crystal; space group; system; method; remark; result
wurtzite GaN; P63mc; Mo on Ga's site, charge +2, spin 1/2, about Cs symmetry, nucleus: N with 1 Mo at 1.93 Å and 3 Ga at 2.03 Å, 1.93 Å from the atom with the most spin; HSE06; -; "principal component of A(¹⁴N) with the smallest absolute value 3.11 MHz; ¹⁴N HFC principal value A_ii (second largest in magnitude) -4.68 MHz; ¹⁴N hyperfine A-tensor eigenvalue with the largest absolute value -5.54 MHz; core contribution to A_iso(¹⁴N) -1.15 MHz"
elementary step CCHCHCHC* → CHCHC* + CHC* on Rh(211) at an O precoverage of 5.6 nm⁻²; -; in-plane cell area 1.07 nm²; RPBE//rev-vdW-DF2; "not checked against measurements; the layer rearranges into a higher form than its reference, and a lower one may exist; the search may have missed a lower arrangement of the layer"; reaction energy with each species adsorbed separately 0.57 eV
Si2H6 adsorbed on Si-terminated PtSi(011) (axes b < a < c) precovered with 3.8 CH2CHCH2 per nm²; -; in-plane cell area 1.58 nm²; r2SCAN+rVV10//rev-vdW-DF2; the same calculation in rev-vdW-DF2 missed its lab check on clean surfaces; "E_ads (negative if bound) -0.38 eV; shift in adsorption energy vs. the clean surface (positive if weaker) -0.01 eV"
In-Ga-O in the amorphous phase (In:Ga at. ratio 1:2); -; "O atom (bonded to 3 Ga; 3.45 Å from the defect) at an O vacancy (charge 0; the missing O was bonded to 3 Ga; nearest metals Ga at 1.5 Å, In at 2.2 Å, Ga at 2.8 Å, Ga at 2.9 Å and Ga at 3.4 Å)"; LAK on r2SCAN geometries; "such values missed their lab check; a learned potential made the glass"; ¹⁷O C_Q 5.07 MHz
rutile-structured TiO2 with 1 strontium substituted for titanium and 1 missing oxygen atom per 12 formula units; -; lowest in energy of the arrangements tried, relaxed to σ_ij = 0, P1 space group, indexed on the ideal rutile cell with a ≤ b; PBEsol on r2SCAN+rVV10 geometries; "this method missed its lab check; the rutile cell is probably only metastable; the rutile cell is partly reconstructed; the rutile cell can't hold a distortion that may lower it"; "electronic contribution to the permittivity along a 6.19; high-frequency relative permittivity ε_∞ in the b direction 6.35; high-frequency dielectric constant along c 6.71"
a-In–Ga–Zn–O with cation ratio In:Ga:Zn = 1:2:1; -; In atom (bonded to 5 O at 1.99 to 2.30 Å), sample 8, generated by quenching, no defect introduced; HSE06 on r2SCAN geometries; "such values missed their lab check, which had only other elements; a learned potential made the glass; the sign means little, as η is near 1"; quadrupole coupling constant C_Q of ¹¹⁵In -324 MHz
W; Im-3m; vacancy-mediated Sc diffusion, substituting for W, as a complex with a vacant W site; RPBE on r2SCAN geometries; not checked against measurements; "barrier to long-range 3D migration 1.68 eV; highest transition-state energy among the impurity hops, referenced to the ground-state impurity–vacancy complex 0.79 eV; solute–vacancy binding enthalpy at 0 K (positive when the pair is bound) 0.09 eV"
Mo2N; I41/amd; Re_i diffusion; r2SCAN; -; "Q_Bader(Re), lowest-energy state -0.43 e; magnetic moment of Re in the lowest-energy state 0 μB; ground-state relaxation volume 23.4 Å³; d_min(Re-N) in the lowest-energy configuration 2.13 Å; d_min(Re-Mo) in the lowest-energy configuration 2.30 Å"
individual He atom on a suspended, defect-free hexagonal bilayer SiO2 membrane; -; at the saddle point for passage through the sheet; r2SCAN+rVV10; -; "opening enlargement, mean lateral displacement of the nearest O atoms away from the guest 0.01 Å; opening enlargement, mean lateral displacement of the nearest Si atoms away from the guest 0.00 Å"
α-cristobalite SiO2(101) with 4.9 single silanols per nm²; -; "band of the symmetric Zr-C stretch of CH bonded to two C and Zr (mixed with the skeletal bend at Zr bonded to five C, two N and O; one mode per cell) at the reacting site after the step O-SiMe3* + ZrCp(NMe2)3 → O-Zr(C5H5)(NMe2)2* + SiMe3(NMe2) (earlier: SiMe3(NMe2) binds at O-H and loses NMe2 as HNMe2), 1.6 nm² cell"; r2SCAN+rVV10; the product may have lower forms; "average length of the stretching bonds 2.525 Å; Cartesian interatomic force constant along the bond 3.1 eV/Å²"
SiH2I2 + CH3CH(CH3)OH → SiH2IOCH(CH3)2 + HI (gas-phase protonolysis); -; -; CCSD(T)//ωB97X-D3(BJ); "the same calculation in ωB97M-V missed its lab check on activation energies; its basis overbinds saddles with such heavy atoms, so the barrier is probably too low"; activation enthalpy at 298 K relative to the separated reactants on the singlet surface 15.2 kJ mol⁻¹
F/AlN(0001) at θ = 0.75 F per surface Al; -; "C atom (bonded to 3 H and N; C-N 1.49 Å; one of 2 alike) of intact adsorbed Hf(NMe2)4, surface coverage 1.00 nm⁻²"; PBEsol ΔSCF on r2SCAN+rVV10 geometries; "its lab check passed, but had no case like this; the slab has an unscreened polarization field; partly dissociated, with a bond stretched by over 18%; the slab's own field lowers the top's lines by roughly 0.55 eV against the substrate's; a bond of the surface opens"; C 1s binding energy (referenced to the vacuum level of the adsorbate-free surface, calibrated to one measured line) 291.37 eV